| Compound | System | Functional | Remark | Result |
|---|---|---|---|---|
| monolayer Bi2Se3 on a polar monolayer of α-In2Se3 | 1×1 on 1×1 cells, the polar layer strained to fit, the polar layer's dipole towards Bi2Se3, which lies on its fourfold side | r²SCAN+rVV10 | not checked against measurements | conduction band offset (Bi2Se3's edge minus the polar layer's) -0.801 eV; conduction band edge of Bi2Se3 relative to the vacuum below the polar layer -6.308 eV |
| monolayer BN on a polar monolayer of α-In2Se3-type Ga2Se3 | √7×√7 on √3×√3 cells, rotated by 11°, the polar layer strained to fit, the polar layer's dipole towards BN, which lies on its fourfold side | optB86b-vdW | not checked against measurements | conduction band offset (BN's edge minus the polar layer's) 2.742 eV; conduction band edge of BN relative to the vacuum below the polar layer -2.554 eV |
| stack of pseudomorphic Si0.5Ge0.5 on Si(001) | interface (2) | HISS | not checked against measurements | conduction band offset (CBM of Si less that of Si0.5Ge0.5) -0.13 eV |